TaVPt2 [No. 123] by DFT (PBEsol) => density of states within about 0.4 eV of the Fermi level 0.738 states/eV per atom, highest zone-centre vibration of the computed cell 258.5 cm⁻¹, energy of mixing from VPt and TaPt in the P4/mmm structure -8.166 meV/atom